Computed values

We ran r²SCAN on CdAl8B14 (space group P-6m2) and found that its magnetization M is 0.00 μB per atom.
When Y2PdGa (space group P21/m, monoclinic) is calculated with r²SCAN, the E_form is -0.80 eV per atom.
We ran r2SCAN+rVV10 on Ag2SiSe3 (space group Cmc21, orthorhombic) and found that its atomic volume is 24.2 Å³/atom.
We ran r2SCAN+rVV10 on CrGe3Te5 (space group P3m1, trigonal) and found that its density ρ is 6.19 g cm⁻³, its energy above the lowest-energy combination of other phases is 21 meV/atom, its crystal binding energy relative to isolated atoms is 3.34 eV per atom and its DOS at EF is 0.26 per eV per atom.
We ran r²SCAN on the (001) surface of ThNH (space group P4/nmm) and found that its ionization potential (IP) is 5.49 eV.
When the (010) FeReO5 surface (space group Cc, monoclinic) is calculated with r2SCAN+U+rVV10, the surface energy σ is 0.53 J m⁻².
When Mn2Co2NiSb2 (space group Pmn21) is calculated with r²SCAN, the E_form is -0.23 eV per atom.
We ran HSE on SrCa3Hf4O12 (space group Pmc21) and found that its computed VBM–CBM gap is 6.06 eV.
We ran r2SCAN+rVV10 on Cu4NiPt4IrTe11I4 (space group C2/m, monoclinic) and found that its density ρ is 8.11 g cm⁻³, its energy above the lowest-energy combination of other phases is 89 meV/atom, its crystal binding energy relative to isolated atoms is 3.72 eV per atom and its DOS at EF is 0.26 per eV per atom.
When NaLa10Ru6Rh4Si8O (space group Amm2) (no spin) is calculated with r²SCAN, the atomic volume is 22.2 Å³/atom.
When ordered Sn0.2Ge0.4Si0.4 (space group C2, monoclinic) is calculated with r2SCAN+rVV10, the computed VBM–CBM gap is 0.66 eV.
We ran RPA, on RPBE's structures on the (0001) Nb2Au2C surface (space group P-3m1, trigonal) (sites: 2) and found that its E_ads^RPA(CO) is -0.41 eV.
When the (213) surface of Cs2PdI2Cl4 (space group I4/mmm) is calculated with r²SCAN, the surface energy σ is 0.14 J m⁻².
When ordered Ge0.25Si0.75O2 (space group P-4, tetragonal) is calculated with HSE, the computed VBM–CBM gap is 7.02 eV.
When Mg4Zn3O7 (space group P63, hexagonal) is calculated with HSE06 with spin-orbit coupling where it matters, over all directions, the electron band mass is 0.34 m₀.
When the (110) surface of MgNiIr5CdB2 (space group Cmmm) is calculated with r²SCAN, the surface energy σ is 2.16 J m⁻².
When the (100) Li2Sn3Br8 surface (space group C2/m, monoclinic) is calculated with r²SCAN, the surface energy σ is 0.05 J m⁻².
We ran r²SCAN on Cd2AlTaO6 (space group R-3, rhombohedral) and found that its ion-clamped dielectric constant (r²SCAN) is 4.64.
When LiSc2Te4 (space group Fd-3m, cubic) is calculated with r2SCAN+rVV10, the computed VBM–CBM gap is 0.00 eV.
We ran r²SCAN on lithium indium diselenide (LiInSe2) (space group Pna21, orthorhombic) and found that its ion-clamped dielectric constant (r²SCAN) is 5.31.
We ran HSE on ZrWTeO8 (space group P1, triclinic) and found that its computed VBM–CBM gap is 3.22 eV.
We ran r2SCAN+rVV10 on the (001) Hg5In2S8 surface (space group I-4m2, tetragonal) and found that its surface energy σ is 0.36 J m⁻².
We ran HSE06+D3 on Y2Te2S (space group R-3m, rhombohedral) and found that its E_form is -1.79 eV per atom.
When Ca3SbN (space group Pm-3m, cubic) (spin polarisation off) is calculated with r²SCAN, the E_form is -1.30 eV per atom.